First-principles data

## Mn₂F₇ (C2/m, no. 12)
hybrid DFT (HSE06) results
magnitude of the largest Mn magnetic moment within atomic spheres: 3.32 μB

## TlPbCo₂Cl₈ (R3̄, no. 148)
hybrid DFT (HSE06) results
magnitude of the largest Co magnetic moment within atomic spheres: 2.63 μB
magnitude of the largest Cl magnetic moment within atomic spheres: 0.12 μB
magnitude of the largest Pb magnetic moment within atomic spheres: 0.12 μB

## SnV₃O₈ (Cm, no. 8)
hybrid DFT (HSE06) results
magnitude of the largest V magnetic moment within atomic spheres: 0.87 μB

## Na₂MgPaS₄ (P2/m, no. 10)
hybrid DFT (HSE06) results
magnitude of the largest Pa magnetic moment within atomic spheres: 0.90 μB

## LaCo₂PaO₆ (R3̄, no. 148)
hybrid DFT (HSE06) results
magnitude of the largest Co magnetic moment within atomic spheres: 2.58 μB

## CdMnInCl₅ (C2/c, no. 15)
hybrid DFT (HSE06) results
magnitude of the largest Mn magnetic moment within atomic spheres: 4.35 μB

## CsCuIrBr₆ (C2, no. 5)
hybrid DFT (HSE06) results
magnitude of the largest Cu magnetic moment within atomic spheres: 0.60 μB

## TlCuMn₂Cl₈ (P3̄, no. 147)
hybrid DFT (HSE06) results
magnitude of the largest Mn magnetic moment within atomic spheres: 4.20 μB
magnitude of the largest Cu magnetic moment within atomic spheres: 0.76 μB
magnitude of the largest Cl magnetic moment within atomic spheres: 0.10 μB

## SrNi₂O₄ (P2₁/m, no. 11)
hybrid DFT (HSE06) results
magnitude of the largest Ni magnetic moment within atomic spheres: 0.88 μB

## ZnCoSnF₆ (P312, no. 149)
hybrid DFT (HSE06) results
magnitude of the largest Co magnetic moment within atomic spheres: 2.66 μB

## Cs₂Cd₃ZnF₁₂ (R3̄m, no. 166)
hybrid DFT (HSE06) results
magnitude of the largest Zn magnetic moment within atomic spheres: 0.23 μB
magnitude of the largest F magnetic moment within atomic spheres: 0.15 μB
magnitude of the largest Cd magnetic moment within atomic spheres: 0.10 μB

## V4SiTe4 (Pbam)
hybrid DFT (HSE06) results
magnitude of the largest V magnetic moment within atomic spheres: 1.74 μB